* CsBeCl3 in Cmc2_1, #36: PBEsol relative permittivity εr (electronic contribution, averaged over directions) 2.621, directionally averaged long-wavelength refractive index 1.619
* K2NaRbAg2Bi2 in Pm, #6: r2SCAN+D3(BJ)-ATM (remark: doubtful) relative permittivity εr (electronic contribution, averaged over directions) 8.289, directionally averaged long-wavelength refractive index 2.879
* HfTiN2O in I4mm, #107, (110)-plane biaxial strain: +1.6%: PBEsol (remark: doubtful) relative permittivity εr (electronic contribution, averaged over directions) 7.388, directionally averaged long-wavelength refractive index 2.718
* ZnHgTi2O6 in R3, #146, uniaxial [0001] strain of -1.2%: r2SCAN+D3(BJ) relative permittivity εr (electronic contribution, averaged over directions) 5.846, directionally averaged long-wavelength refractive index 2.418, double refraction (ne − no) -0.214
* RbLi2InBrCl5 in P1: PBEsol relative permittivity εr (electronic contribution, averaged over directions) 2.756, directionally averaged long-wavelength refractive index 1.660
* CaCu2SiSe4 in I-42m, #121, keeping the CaCu2SiS4 lattice: HLE16 relative permittivity εr (electronic contribution, averaged over directions) 5.939, directionally averaged long-wavelength refractive index 2.437
* strontium tin oxide (SrSnO3) in Imma, #74, strained +2.25% in shear between [010] and [100]: EV93 relative permittivity εr (electronic contribution, averaged over directions) 4.091, directionally averaged long-wavelength refractive index 2.023
* LiAg3I4 in I-42m, #121: r2SCAN+D3(BJ) relative permittivity εr (electronic contribution, averaged over directions) 4.145, directionally averaged long-wavelength refractive index 2.036, double refraction (ne − no) -0.002